Calculated properties

r2SCAN+U run on CeY₂PuO₈ (Pmmm) finished: 6d-projected electron count per Pu site in the occupied bands = 1.4, plutonium 6d band centre (filled states only, valence band top at zero) = -3.79 eV, 5f-projected electron count per Pu site in the occupied bands = 4.6, plutonium 5f band centre (filled states only, valence band top at zero) = -1.96 eV, 2p-projected electron count per O site in the occupied bands = 4.7, oxygen 2p band centre (filled states only, valence band top at zero) = -2.24 eV
r2SCAN run on MoRh₅In₄ (P4/mmm) finished: 5p-projected electron count per In site in the occupied bands = 2.0, DOS-weighted average of E − EF over occupied In 5p states = -4.15 eV
r2SCAN run on Pt₄Sb (Imma) finished: 5d-projected electron count per Pt site in the occupied bands = 9.0, DOS-weighted average of E − EF over occupied Pt 5d states = -3.43 eV, 5s-projected electron count per Sb site in the occupied bands = 1.7, DOS-weighted average of E − EF over occupied Sb 5s states = -10.24 eV, 5p-projected electron count per Sb site in the occupied bands = 3.0, DOS-weighted average of E − EF over occupied Sb 5p states = -5.67 eV
r2SCAN run on MgZnSnO₄ (Imma) finished: 2p-projected electron count per O site in the occupied bands = 5.2, oxygen 2p band centre (filled states only, valence band top at zero) = -2.07 eV
r2SCAN run on Y2Ni2Ir2P3 (I-4m2) finished: 3p-projected electron count per P site in the occupied bands = 3.7, DOS-weighted average of E − EF over occupied P 3p states = -5.03 eV
r2SCAN run on Gd₂AgSi₃ (Imm2) finished: 5d-projected electron count per Gd site in the occupied bands = 2.3, DOS-weighted average of E − EF over occupied Gd 5d states = -2.52 eV, 4f-projected electron count per Gd site in the occupied bands = 7.0, DOS-weighted average of E − EF over occupied Gd 4f states = -5.45 eV, 4d-projected electron count per Ag site in the occupied bands = 9.7, DOS-weighted average of E − EF over occupied Ag 4d states = -5.98 eV
r2SCAN run on LaCoIr (C2/m) finished: 5d-projected electron count per Ir site in the occupied bands = 8.0, DOS-weighted average of E − EF over occupied Ir 5d states = -2.72 eV
r2SCAN+rVV10 run on Sr3ThS7 (Imm2) finished: 6d-projected electron count per Th site in the occupied bands = 2.4, 5f-projected electron count per Th site in the occupied bands = 0.7, thorium 5f band centre (filled states only, valence band top at zero) = -1.42 eV, 3p-projected electron count per S site in the occupied bands = 4.8, sulfur 3p band centre (filled states only, valence band top at zero) = -2.18 eV
r2SCAN+rVV10 run on ZrTe₂At₂ (P1̄) finished: 4d-projected electron count per Zr site in the occupied bands = 2.9, zirconium 4d band centre (filled states only, valence band top at zero) = -2.31 eV, 5s-projected electron count per Te site in the occupied bands = 1.9, tellurium 5s band centre (filled states only, valence band top at zero) = -11.04 eV, 5p-projected electron count per Te site in the occupied bands = 4.1, tellurium 5p band centre (filled states only, valence band top at zero) = -2.71 eV
r2SCAN run on Ba2PtAu6Zn (C2/m) finished: 5p-projected electron count per Ba site in the occupied bands = 6.0, DOS-weighted average of E − EF over occupied Ba 5p states = -14.04 eV, 5d-projected electron count per Pt site in the occupied bands = 9.3, DOS-weighted average of E − EF over occupied Pt 5d states = -2.77 eV, 5d-projected electron count per Au site in the occupied bands = 9.8, DOS-weighted average of E − EF over occupied Au 5d states = -4.68 eV
r2SCAN+rVV10 run on alpha-Sb₅O₇I finished: 5s-projected electron count per Sb site in the occupied bands = 1.5, antimony 5s band centre (filled states only, valence band top at zero) = -6.31 eV, 5p-projected electron count per Sb site in the occupied bands = 1.6, antimony 5p band centre (filled states only, valence band top at zero) = -3.73 eV, 2p-projected electron count per O site in the occupied bands = 5.0, oxygen 2p band centre (filled states only, valence band top at zero) = -3.46 eV
r2SCAN+U run on Ba₃MnRu₂O₉ (P3̄m1) finished: 2p-projected electron count per O site in the occupied bands = 5.1, oxygen 2p band centre (filled states only, valence band top at zero) = -2.95 eV
r2SCAN run on Sr2CaAl9 (R-3m) finished: 3p-projected electron count per Al site in the occupied bands = 2.4, DOS-weighted average of E − EF over occupied Al 3p states = -3.25 eV
r2SCAN+rVV10 run on beta-V₂O₅ (P2₁/m) finished: 3d-projected electron count per V site in the occupied bands = 2.9, vanadium 3d band centre (filled states only, valence band top at zero) = -3.28 eV, 2p-projected electron count per O site in the occupied bands = 4.7, oxygen 2p band centre (filled states only, valence band top at zero) = -2.43 eV
r2SCAN run on La12Ni6Zn (Im-3) finished: 3d-projected electron count per Zn site in the occupied bands = 10, DOS-weighted average of E − EF over occupied Zn 3d states = -6.85 eV
r2SCAN+rVV10 run on SbTe3 (P4/mmm) finished: 5s-projected electron count per Sb site in the occupied bands = 1.9, DOS-weighted average of E − EF over occupied Sb 5s states = -9.17 eV, 5p-projected electron count per Sb site in the occupied bands = 3.0, DOS-weighted average of E − EF over occupied Sb 5p states = -3.26 eV, 5s-projected electron count per Te site in the occupied bands = 1.9, DOS-weighted average of E − EF over occupied Te 5s states = -11.75 eV
r2SCAN run on LaTa4O12 (Im-3m) finished: 2p-projected electron count per O site in the occupied bands = 4.8, DOS-weighted average of E − EF over occupied O 2p states = -2.40 eV
r2SCAN+U run on V3O5F (P21) finished: 3d-projected electron count per V site in the occupied bands = 3.0, DOS-weighted average of E − EF over occupied V 3d states = -3.57 eV, 2p-projected electron count per O site in the occupied bands = 4.9, DOS-weighted average of E − EF over occupied O 2p states = -4.52 eV, 2p-projected electron count per F site in the occupied bands = 5.6, DOS-weighted average of E − EF over occupied F 2p states = -6.51 eV
r2SCAN+rVV10 run on KLiUSe₃ (Cmcm) finished: 3p-projected electron count per K site in the occupied bands = 6.0, DOS-weighted average of E − EF over occupied K 3p states = -14.27 eV, 6d-projected electron count per U site in the occupied bands = 2.4, 5f-projected electron count per U site in the occupied bands = 2.9, DOS-weighted average of E − EF over occupied U 5f states = -1.05 eV, 4p-projected electron count per Se site in the occupied bands = 4.7
r2SCAN+rVV10 run on Ag₂SnTe₃ (Cc) finished: 4d-projected electron count per Ag site in the occupied bands = 9.9, silver 4d band centre (filled states only, valence band top at zero) = -4.13 eV, 5s-projected electron count per Sn site in the occupied bands = 1.4, tin 5s band centre (filled states only, valence band top at zero) = -8.33 eV, 5p-projected electron count per Sn site in the occupied bands = 2.2, 5s-projected electron count per Te site in the occupied bands = 1.8
r2SCAN run on Sr₂PdAg₂ (C2/m) finished: 4d-projected electron count per Pd site in the occupied bands = 9.7, DOS-weighted average of E − EF over occupied Pd 4d states = -2.32 eV, 4d-projected electron count per Ag site in the occupied bands = 9.9, DOS-weighted average of E − EF over occupied Ag 4d states = -4.89 eV
r2SCAN run on Rb3Eu(PO4)2 (P-3m1) finished: 4p-projected electron count per Rb site in the occupied bands = 6.0, rubidium 4p band centre (filled states only, valence band top at zero) = -9.20 eV, 5d-projected electron count per Eu site in the occupied bands = 1.3, europium 5d band centre (filled states only, valence band top at zero) = -3.84 eV, 4f-projected electron count per Eu site in the occupied bands = 6.2, europium 4f band centre (filled states only, valence band top at zero) = -0.86 eV
r2SCAN run on Ca₂Rh₄InGe₃ (P4̄m2) finished: 4d-projected electron count per Rh site in the occupied bands = 8.5, DOS-weighted average of E − EF over occupied Rh 4d states = -2.67 eV, 5s-projected electron count per In site in the occupied bands = 1.2, DOS-weighted average of E − EF over occupied In 5s states = -6.19 eV, 5p-projected electron count per In site in the occupied bands = 2.1, DOS-weighted average of E − EF over occupied In 5p states = -3.65 eV
r2SCAN run on YbPtAs (P6₃/mmc) finished: 5d-projected electron count per Yb site in the occupied bands = 1.8, 4f-projected electron count per Yb site in the occupied bands = 13.6, DOS-weighted average of E − EF over occupied Yb 4f states = -0.73 eV, 5d-projected electron count per Pt site in the occupied bands = 9.0, DOS-weighted average of E − EF over occupied Pt 5d states = -3.47 eV, 4s-projected electron count per As site in the occupied bands = 1.4